{"formula": "BCl3 on the bare ZrN(100) surface", "case": "intact molecule, surface coverage 0.73 nm^-2", "xc": "r2SCAN+rVV10", "min. d(Cl–Zr), adsorbate Cl to surface Zr [Å]": 2.62, "min. d(B–N), adsorbate B to surface N [Å]": 1.45, "largest change in B-Cl bond length on adsorption [Å]": 0.277}